Computed values

| Compound | Space group | Case | Method | Remark | Surface energy γ [J m-2] |
|---|---|---|---|---|---|
| YNiSi2 | No. 63 | (111) face, non-spin-polarized | r2SCAN | - | 1.57 |
| Ti2VC3 | No. 194 | (20-21) face | PBEsol | perhaps lowered by a distortion | 2.60 |
| TlI2 | No. 14 | (10-4) face | r2SCAN+rVV10 | - | 0.20 |
| LiNiPdSb | No. 129 | (113) face, non-spin-polarized | PBEsol | - | 1.07 |
| FeBe2Si3 | No. 108 | (100) face, non-spin-polarized | r2SCAN | - | 1.84 |
| FeCo3 | Fm-3m | (100) surface | r2SCAN | - | 2.68 |
| Zr3NiRuRhIn3 | No. 174 | (20-21) face, non-spin-polarized | r2SCAN | - | 1.62 |
| Mg2Hf2PdCdB6 | No. 156 | (0001) face | r2SCAN | - | 0.83 |